{"formula": "reaction H₂O₂ + In(OH)₂(NH₂)(H₂O) → In(OH)₂(ONH₂)(H₂O) + H₂O in aqueous solution", "case": "pure water as a continuum only, non-dissociated solutes at 1 mol/L", "xc": "DLPNO-CCSD(T)/CBS//B3LYP-D4 plus ωB97M-V/SMD solvation", "remark": "checked against only a few measurements", "free energy of reaction ΔG_r (T = 25 °C) [kJ mol⁻¹]": -72.5}